Ba₂N₂At in #15; DFT (PBEsol); calculated band gap: 0.0 eV
V₂WMo₂ in #166; r2SCAN+rVV10; volume: 15 Å³ per atom
La₅P₄Sb in #12, (100) surface, 18.6 Å film; OFR2; density of states within about 0.2 eV of the Fermi level: 0.179 states/eV per atom
Hf₄AuZnC₂ in #187, (112̄0) surface, 6.5 Å film; hybrid DFT (HSE06); work function: 3.1 eV
MgSc₂Se in #166, (112̄0) surface, 5.4 Å film; DFT (PBEsol); density of states within about 0.2 eV of the Fermi level: 1.082 states/eV per atom
YTi₂Al₄ in #139, (100) surface, 6.8 Å film; PET-OMat-S (machine-learned potential); surface energy: 1.6 J/m²
Hf₂Ta₂C₃N in #47, neutral Ta vacancy defect, 32-atom cell, from the pure elements; DFT (r2SCAN); formation energy: 3.8 eV
Ir2ZnAl in P4/mmm; SevenNet-0 (machine-learned potential); elastic constant C44: 54.16 GPa; Poisson's ratio (Hill average): 0.431; longitudinal speed of sound in a polycrystal: 4.508 km/s; transverse speed of sound in a polycrystal: 1.566 km/s; elastic Debye temperature: 219.2 K
WPt₄Cu₃ in #12, neutral antisite Cu on the Pt sublattice, 32-atom cell, from the pure elements; PET-MAD-S 1.6 (machine-learned potential); formation energy: 0.8 eV
TaNiAl₂ in #123; SevenNet-l3i5 (machine-learned potential); shear modulus (Hill average): 35.15 GPa; Young's modulus (Hill average): 97.23 GPa; elastic constant C11: 178.4 GPa; elastic constant C12: 139.9 GPa; elastic constant C13: 121.7 GPa; elastic constant C33: 144.9 GPa
Zr₃AlCN in #164, substitutional Sn on the Zr site (next to 3 C), 1 in 18; DFT (PBEsol); substitution energy: 3.3 eV
ZrTi₃C₂ in #164; r2SCAN+D3(BJ)-ATM; density of states within about 0.4 eV of the Fermi level: 0.769 states/eV per atom
HfZrTi2Si8 in Pmm2, Lu substituting for Zr, 1 in 4; DFT (PBEsol); density of states within about 0.4 eV of the Fermi level: 0.250 states/eV per atom
Zr₃SSe₃Te₂ in #156, substitutional As on the Te site (site 1 of 2), 1 in 8; MS-PBEl; density of states within about 0.4 eV of the Fermi level: 0.214 states/eV per atom
MgNi₂Ga in #123, (110) surface, 4.1 Å film; hybrid DFT (HSE06) (remark: doubtful: it includes the strain energy of another functional's geometry); surface energy: 1.3 J/m²
Ge6Si5C in Pmm2; r2SCAN+SOC; density of states within about 0.4 eV of the Fermi level: 0.063 states/eV per atom
TaNb₂WSe₈ in #44, neutral Se vacancy defect (site 2 of 4), 24-atom cell; rVV10 (remark: doubtful: the cell's symmetry or starting geometry may have kept it from a lower structure); density of states within about 0.4 eV of the Fermi level: 0.474 states/eV per atom
HfAuAg in #107, neutral C in an interstitial position, 27-atom cell, from the pure elements; vdW-DF3-opt2 (remark: doubtful: it includes the strain energy of another functional's geometry); formation energy: 2.0 eV
A15 Ta₃Au, substitutional Hf on the Au site, 1 in 8; r2SCAN+SOC; density of states within about 0.4 eV of the Fermi level: 0.964 states/eV per atom
Ru3Co5Si8 in R3; PBEsol+DMFT; largest lasting moment of a d shell in the paramagnet: 0.308 μB; largest instantaneous moment of a d shell: 1.399 μB
Co3Cu5 in P2/m; DFT (r2SCAN); net magnetic moment: 0.7 μB per atom
Ir₆CoGa₅ in #71; MACE-MPA-0 (machine-learned potential); formation energy: -0.3 eV per atom
Pd₂Ge in #157; GAM; density of states within about 0.4 eV of the Fermi level: 0.240 states/eV per atom
Cd₄FeOTe₄ in #82; SCAN+rVV10; net magnetic moment: 0.4 μB per atom
MnCo₅Zn₂ in #139, (100) surface, 8.0 Å film; DFT (r2SCAN); surface energy: 2.0 J/m²
Cd₃ZnS₃Te in #160, (112̄0) surface, 4.1 Å film; DFT (PBEsol); electron affinity: 4.6 eV
NaZnSeH in R-3m; SCAN0; calculated widest gap near the Fermi level: 4.311 eV; calculated gap between filled and empty levels: 4.311 eV
RuIr in I41/amd; DFT (PBEsol); density of states within about 0.2 eV of the Fermi level: 0.906 states/eV per atom; mean Fermi velocity: 6.585 10⁵ m/s
Cd₃Zn₂S₂Se₃ in #8, substitutional As on the Se site (next to 1 Cd and 3 Zn), 1 in 9; DFT (PBEsol); substitution energy: 1.9 eV
Si6C5Ge in C222, neutral Si-on-Ge antisite, 48-atom cell; GW (G₀W₀@HSE06); calculated widest gap near the Fermi level: 1.108 eV; calculated gap between filled and empty levels: 1.108 eV
NbMo₃S₇Se in #8, neutral Mo vacancy defect (next to 6 S), 24-atom cell; HSE06+D3(BJ) (remark: doubtful: the cell, or its vacuum, may be too small for this result); density of states within about 0.4 eV of the Fermi level: 0.046 states/eV per atom
La₂Rh₃Ge in #194; DFT (PBEsol); density of states within about 0.4 eV of the Fermi level: 0.659 states/eV per atom